{"formula": "Mg6S2SeTe3", "sg": "P3m1", "xc": "SevenNet-l3i5 (machine-learned potential)", "shear modulus (VRH average) [GPa]": 16.25, "isotropic Young's modulus in the Voigt–Reuss–Hill (VRH) scheme [GPa]": 42.87, "elastic stiffness constant C11 [GPa]": 64.30, "elastic stiffness constant C12 [GPa]": 32.13, "elastic stiffness constant C13 [GPa]": 24.69, "elastic stiffness constant C33 [GPa]": 64.58}
{"formula": "KH", "sg": "Fm-3m", "xc": "PET-OMat-S (machine-learned potential)", "shear modulus (VRH average) [GPa]": 10.41, "isotropic Young's modulus in the Voigt–Reuss–Hill (VRH) scheme [GPa]": 24.79, "elastic stiffness constant C11 [GPa]": 28.06, "elastic stiffness constant C12 [GPa]": 6.05, "elastic stiffness constant C44 [GPa]": 10.02, "Poisson's ratio (Hill)": 0.191}
{"formula": "LuAuOS", "sg": "Cmme", "xc": "SevenNet-0 (machine-learned potential)", "shear modulus (VRH average) [GPa]": 27.07, "isotropic Young's modulus in the Voigt–Reuss–Hill (VRH) scheme [GPa]": 74.06, "Poisson's ratio (Hill)": 0.368, "vL (polycrystal) [km/s]": 3.562, "S-wave velocity of the polycrystalline material [km/s]": 1.629, "elastic-constant Debye temperature TD [K]": 212.2}
{"formula": "BaSnO3", "sg": "R-3m", "xc": "r2SCAN", "shear modulus (VRH average) [GPa]": 41.10, "isotropic Young's modulus in the Voigt–Reuss–Hill (VRH) scheme [GPa]": 109.1, "elastic stiffness constant C11 [GPa]": 178.1, "elastic stiffness constant C12 [GPa]": 61.82, "elastic stiffness constant C13 [GPa]": 59.30, "experiment": "BaSnO3 (cubic, Pm-3m): shear modulus 99.9 GPa (ceramic), Young's modulus 244 GPa (ceramic, 298 K, about 95% dense)"}
{"formula": "Ti3MoRu3Co", "sg": "P4mm", "xc": "MACE-MPA-0 (machine-learned potential)", "shear modulus (VRH average) [GPa]": 81.89, "isotropic Young's modulus in the Voigt–Reuss–Hill (VRH) scheme [GPa]": 219.7, "elastic stiffness constant C11 [GPa]": 357.5, "elastic stiffness constant C12 [GPa]": 141.9, "elastic stiffness constant C13 [GPa]": 186.7, "elastic stiffness constant C33 [GPa]": 335.2}
{"formula": "Hf2Fe2Ir2TlGa", "sg": "P-4m2", "xc": "PET-OMat-S (machine-learned potential)", "shear modulus (VRH average) [GPa]": 71.80, "isotropic Young's modulus in the Voigt–Reuss–Hill (VRH) scheme [GPa]": 189.2, "elastic stiffness constant C11 [GPa]": 275.4, "elastic stiffness constant C12 [GPa]": 102.5, "elastic stiffness constant C13 [GPa]": 142.5, "elastic stiffness constant C33 [GPa]": 227.7}
{"formula": "MnIr7", "sg": "I4/mmm", "xc": "SevenNet-l3i5 (machine-learned potential)", "shear modulus (VRH average) [GPa]": 136.8, "isotropic Young's modulus in the Voigt–Reuss–Hill (VRH) scheme [GPa]": 361.1, "maximum zone-centre phonon frequency ω_max of the modelled cell [1/cm]": 225.2, "Poisson's ratio (Hill)": 0.320, "vL (polycrystal) [km/s]": 5.028, "S-wave velocity of the polycrystalline material [km/s]": 2.588}
{"formula": "Cs4K2SbP", "sg": "P-6m2", "xc": "PET-MAD-S 1.6 (machine-learned potential)", "shear modulus (VRH average) [GPa]": 6.16, "isotropic Young's modulus in the Voigt–Reuss–Hill (VRH) scheme [GPa]": 15.75, "elastic stiffness constant C11 [GPa]": 20.60, "elastic stiffness constant C12 [GPa]": 9.78, "elastic stiffness constant C13 [GPa]": 6.48, "elastic stiffness constant C33 [GPa]": 19.96}